Calculated properties

1. rhombohedral RbK2ScCl6 (R-3, #148), +1.5% [11-20] uniaxial strain, lateral dimensions fixed: r²SCAN lowest q = 0 optical phonon frequency ν_opt (minus sign if imaginary) 58.05 1/cm, average high-frequency dielectric constant 2.425, long-wavelength refractive index n∞ averaged over polarisation directions 1.557
2. orthorhombic Hf3Nb3Pd2 (Immm, #71): GGA-PBEsol volume per atom 18.1 Å³ per atom
3. Cu2AlBSe4 (I-4), +1.5% uniaxial strain along [001]: HSE a 5.435 Å, cell length c 10.55 Å, calculated density 5.123 g/cm3, average nearest-neighbor distance ⟨dNN⟩ 2.210 Å, shortest Al–neighbor distance in the first coordination shell 2.405 Å, first-shell Al bond distance (max.) 2.405 Å
4. orthorhombic ZrMoS4 (Pmmn, #59), ε_[100] = +2.4%, uniaxial: GFN1-xTB (tight binding) (remark: doubtful: it relaxed to a cell whose proportions differ from the given one's by over 8%) elastic strain energy 3.334 meV atom⁻¹, axial stress under uniaxial loading (tensile positive) 2.003 GPa